First-principles data

According to r2SCAN, a Ga atom (neighbours O at 1.85, 1.87 and 1.92 Å; H at 1.57 Å; nearest metal Zn at 3.04 Å; 1.57 Å from the defect) at an O vacancy holding two H (charge +2; as one H on metal and a hydroxyl; the missing O was bonded to 2 In and 1 Ga; nearest metals Ga at 1.8 Å, In at 2.4 Å, Zn at 2.9 Å, In at 3.0 Å and In at 3.7 Å) in amorphous InGaZnO4 (cooled at 270 K/ps) (remark: such values missed their lab check; a learned potential made the glass) has a quadrupole coupling C_Q of ⁷¹Ga of -27.9 MHz and a field-gradient asymmetry η of 0.55.

According to r2SCAN, a Ga atom (bonded to 4 O at 1.81 to 1.92 Å) in amorphous In-Ga-O with In:Ga = 2:1 (defect-free quenched configuration #1) (remark: such values missed their lab check; a learned potential made the glass) has a quadrupole coupling C_Q of ⁷¹Ga of -24.0 MHz and a field-gradient asymmetry η of 0.78.

According to HSE06 on r²SCAN geometries, a Ga atom (bonded to 4 O at 1.87 to 1.90 Å) in amorphous In-Ga-Zn-O (In:Ga:Zn = 2:2:1) (defect-free quenched configuration #2) (remark: such values missed their lab check; a learned potential made the glass) has a quadrupole coupling C_Q of ⁷¹Ga of -17.2 MHz.

According to HSE06 on r²SCAN geometries, a Ga atom (bonded to 4 O; 3.73 Å from the defect) at an O vacancy (charge +2; the missing O was bonded to 4 In; nearest metals In at 2.1 Å, In at 2.2 Å, In at 2.5 Å, In at 2.7 Å and Ga at 3.7 Å) in amorphous In-Ga oxide (In:Ga = 1:1) (remark: such values missed their lab check; a learned potential made the glass) has a quadrupole coupling C_Q of ⁷¹Ga of -7.3 MHz.